Simulation summary

Si(100)-(2×1):F with one F per dimer Si atom, one impact of a neutral 25 eV Xe atom, normal incidence, aim point 0.1 Å from the highest-lying Si, line–atom distances 0.59 Å (F, 1.5 Å above top) and 0.10 Å (Si, at top), 0 K slab, at the peak of the force on the projectile | PBEsol on r2SCAN geometries (remark: not checked against measurements; one trajectory, not a mean) | P.E. w.r.t. the resting slab and a non-interacting projectile 4.02 eV
bare (-111)-oriented monoclinic HfO₂ surface, one impact of a neutral 25 eV Kr atom, perpendicular impact, aimed 0.80 Å laterally from an O atom 1.2 Å beneath the top and 1.59 Å from a Hf atom 1.2 Å beneath the top, 0 K slab, at the instant of greatest force on the projectile | RPBE on r2SCAN geometries (remark: not checked against measurements; one trajectory, not a mean) | P.E. w.r.t. the resting slab and a non-interacting projectile 13.20 eV